DFT results

PBEsol predicts that TiTaMoSi6 (#3) has an average volume per atom of 13.8 Å³ per atom.
PET-OMAD-S (machine-learned potential) gives the Sc2GaN3 (010) surface (#71) (9.0 Å film) a surface energy γ of 1.03 J m⁻².
PBE gives a neutral Cd vacancy in wurtzite CdS (P63mc) (36-atom cell, Cd-rich) a formation enthalpy of 4.03 eV.
PBEsol gives phosphorus replacing sulfur (site 1 of 4) in CdZn2S2Te (#156) (1 in 12) a calculated maximum gap around the Fermi energy of 0.254 eV and a calculated HOMO-LUMO energy gap ΔEHL of 0.000 eV.
r2SCAN+D3(BJ)-ATM predicts that Nb2Br7Cl (Cm) has an electron effective mass of 1.94 mₑ.
PBE gives the SiGe (11-20) surface (#156) (4.0 Å film, hydrogen-capped) a distance between the slab's top and bottom atomic planes, not counting H of 1.991 Å and a minimum pair distance r_min (H atoms omitted) of 2.357 Å.
PBEsol predicts that the 4H-Ge (0001) surface (6.7 Å film, hydrogen-capped) has an E_vac − E_CBM of 3.89 eV.
revPBE gives B1 ScN (remark: doubtful: so small a gap may close between the k-points) a calculated band-gap energy of 0.04 eV. As measured, it has a band gap of 0.9 eV.
PBE gives the (11-20) surface of MgZnSSe (P3m1) (12.1 Å film) an E_vac − E_VBM of 6.03 eV.
HSE06 predicts that the (100) surface of GeSc2Se2Te2 (Imm2) (5.6 Å film) has a calculated band-gap energy of 1.11 eV.
PET-MAD-S 1.6 (machine-learned potential) gives the RhPt (11-20) surface (#166) (5.4 Å film) a surface energy γ of 2.45 J m⁻².
r2SCAN gives Y3Ni2PdAl3 (#174) a density of 5.658 g cm⁻³, a mean distance to the closest neighbouring atom of 2.696 Å, a lattice parameter along the a axis of 7.032 Å, a c lattice constant of 3.917 Å, an average distance from Ni to its 6 nearest neighbors of 2.672 Å and an average distance from Pd to its 6 nearest neighbors of 2.862 Å.
PBE+D3 gives the (10-10) surface of hcp Zn (P63/mmc) (13.7 Å film) a density of states N(E) averaged over approximately EF ± 0.4 eV of 0.271 states/eV per atom.
PBEsol predicts that the VNbO4 (100) surface (#119) (5.8 Å film) has a mean distance to the closest neighbouring atom of 1.882 Å, a slab thickness between the outermost nuclei of 4.871 Å and a min. internuclear distance of 1.750 Å.
rVV10 gives Ge4STe2Se (#6) a density of 5.031 g cm⁻³, a mean distance to the closest neighbouring atom of 2.609 Å, a lattice parameter along the a axis of 4.613 Å, a b-axis length of 4.061 Å, a c lattice constant of 11.57 Å and a β (conventional cell) of 90.73 degrees.
PBEsol predicts that a neutral Zn vacancy (site 4 of 4) in Zn4S3Se (P3m1) (32-atom cell, from the pure elements) (remark: doubtful: it includes the strain energy of another functional's geometry) has a formation enthalpy of 4.02 eV.
AM05 predicts that a neutral Ge-on-Te antisite (site 1 of 2) in Ge7SeTe6 (R3) (28-atom cell, from the pure elements) (remark: doubtful: it includes the strain energy of another functional's geometry) has a formation enthalpy of 1.52 eV.
SevenNet-0 (machine-learned potential) predicts that aluminum replacing germanium in Cu2FeGeS4 (#121) (1 in 4) (remark: not the ground state) has a substitution energy of -1.84 eV.
PBE gives the Ga2AlNP2 (010) surface (#8) (3.7 Å film) a mean distance to the closest neighbouring atom of 2.003 Å, a slab thickness between the outermost nuclei of 2.757 Å and a min. internuclear distance of 1.821 Å.
PBEsol predicts that a neutral vacancy on the aluminum sublattice (site 1 of 2) in Al4Zr2C5 (#166) (44-atom cell) has a mean radial shift ⟨Δr⟩ of the defect's first neighbours (negative if inward) of 0.315 Å and a largest displacement magnitude among host-lattice atoms of 0.478 Å.
SevenNet-0 (machine-learned potential) gives a neutral Sc vacancy in ScTaN2 (P63/mmc) (32-atom cell, from the pure elements) a formation enthalpy of 4.26 eV.
PET-OMat-S (machine-learned potential) gives a neutral vacancy on the antimony sublattice in In3As2Sb (#156) (24-atom cell, from the pure elements) a formation enthalpy of 1.72 eV.
PBEsol gives Al3As2Sb (#44) (remark: without LO-TO splitting) a highest phonon wavenumber at q = 0 (without LO–TO splitting) of 351 cm^-1.
LDA gives the (100) surface of Cr2AsSb (Pmn21) (3.6 Å film) a density of states N(E) averaged over approximately EF ± 0.2 eV of 0.545 states/eV per atom, a degree of spin polarisation around EF of 23.21 % and a maximum site-projected spin moment of 3.161 μB.
PBE gives Ta4As3P (#5) an average distance from As to its 6 nearest neighbors of 2.615 Å and an average distance from P to its 6 nearest neighbors of 2.583 Å.
PBE predicts that MnS2 (#205) has a lattice parameter along the a axis of 5.519 Å.
PET-OMat-S (machine-learned potential) gives In2B2AlSb5 (#20) an average volume per atom of 27.2 Å³ per atom.
r2SCAN+D3(BJ) predicts that neutral antisite sulfur on the copper sublattice in Cu2SO4 (#70) (28-atom cell) has a mean radial shift ⟨Δr⟩ of the defect's first neighbours (negative if inward) of 0.158 Å and a largest displacement magnitude among host-lattice atoms of 1.106 Å.
Stillinger-Weber (force field) predicts that Cd5SSe4 (#160) has a VRH shear modulus G of 32.99 GPa, a Young's modulus (Voigt–Reuss–Hill average) of 82.49 GPa, an elastic stiffness constant C11 of 101.7 GPa, an elastic stiffness constant C12 of 33.41 GPa, an elastic stiffness constant C13 of 29.87 GPa and an elastic stiffness constant C33 of 105.3 GPa.
LDA gives SiGe2N4 (#11) a hole effective mass mh* harmonically averaged over directions of 1.220 mₑ.
PBE predicts that a sheet of Bi2Te2Se has a lattice parameter along the a axis of 4.331 Å and a thickness t measured between outermost atomic centres of 7.281 Å.
PBEsol predicts that a neutral Sc vacancy (site 1 of 2) in Sc2InGaO6 (R3) (40-atom cell) has a mean radial shift ⟨Δr⟩ of the defect's first neighbours (negative if inward) of 0.210 Å and a largest displacement magnitude among host-lattice atoms of 0.261 Å.